Q: What does DFT-PBE give for Nb3HfO8 (space group #71) (remark: doubtful: it includes the strain energy of another functional's geometry)?
A: The ΔEf is -2.7 eV per atom.

Task: estimate the SevenNet-l3i5 (machine-learned potential) result for Ta2Nb4O15 (space group Cm).
Answer: ΔEf -2.6 eV per atom

Task: estimate the vdW-DF-C09 result for CoNi2Fe3 (space group P3m1) (remark: doubtful: it includes the strain energy of another functional's geometry).
Answer: ΔEf 0.0 eV per atom

Task: estimate the PET-OMAD-S (machine-learned potential) result for Sn3Sb2Te6 (space group C2/m).
Answer: ΔEf -0.2 eV per atom

Task: estimate the DFT-PBEsol result for Hf3Nb2WN6 (space group #65).
Answer: ΔEf -1.4 eV per atom

Task: estimate the DFT-PBE result for MgCu2O4 (space group #227).
Answer: ΔEf -1.0 eV per atom

Q: What does DFT (LDA) give for TiSiO4 (space group Cmmm)?
A: The ΔEf is -3.3 eV per atom.

Task: estimate the MACE-MPA-0 (machine-learned potential) result for ordered PtGe0.25Si0.75 (space group #6).
Answer: ΔEf -0.6 eV per atom

Q: What does DFT-PBE give for Sr2GaAsN4 (space group P4mm) (remark: doubtful: it includes the strain energy of another functional's geometry)?
A: The ΔEf is -0.5 eV per atom.

Task: estimate the PET-OMat-S (machine-learned potential) result for PbZnTe2 (space group #115).
Answer: ΔEf -0.3 eV per atom

Task: estimate the PET-OMat-S (machine-learned potential) result for ordered Ge0.375Si0.625 (space group #6).
Answer: ΔEf 0.0 eV per atom

Task: estimate the DFT (LDA) result for RuNbO4 (space group #65) (remark: doubtful: it includes the strain energy of another functional's geometry).
Answer: ΔEf -2.1 eV per atom

Task: estimate the DFT (LDA) result for Pb2SSe (space group P4/nmm).
Answer: ΔEf -0.6 eV per atom

Task: estimate the DFT-PBEsol result for La2ZrN2S2 (space group #187) (remark: doubtful: it includes the strain energy of another functional's geometry).
Answer: ΔEf -1.6 eV per atom

Task: estimate the PET-OMAD-S (machine-learned potential) result for CdSiAsCl (space group P3m1) (remark: doubtful: it includes the strain energy of another functional's geometry).
Answer: ΔEf 0.0 eV per atom

Task: estimate the DFT-PBEsol result for a sheet of NbSnS4.
Answer: ΔEf -0.7 eV per atom